PBEsol predicts that L12 Pd3Pt (-1% biaxial strain in the (001) plane) has a volume of 15 Å³/atom.